DFT results

We ran PBEsol on Pb2CuIn [P4/mmm] and found that its formation energy is 0.3 eV atom⁻¹.

We ran PBE+D3(BJ) on RbBiSe2 [#166] (remark: doubtful: it includes the strain energy of another functional's geometry) and found that its formation energy is -0.8 eV atom⁻¹.

When IrCuAl2 [#123] is calculated with PBEsol, the formation energy is -0.6 eV atom⁻¹.

When ordered Mg0.25Cd0.25Zn0.5Te [#8] is calculated with MACE-MPA-0 (machine-learned potential), the formation energy is -0.6 eV atom⁻¹.

We ran SevenNet-l3i5 (machine-learned potential) on ordered SrHf0.5Ti0.5O3 [#124] and found that its formation energy is -3.3 eV atom⁻¹.

When LaLuSc2O6 [I-42m] is calculated with PBE, the formation energy is -3.4 eV atom⁻¹.

We ran revPBE on Li2AuAlN2 [#31] and found that its formation energy is -0.4 eV atom⁻¹.

When ordered NbMoS3.5Se0.5 [#156] is calculated with PBE+D3(BJ), the formation energy is -1.0 eV atom⁻¹.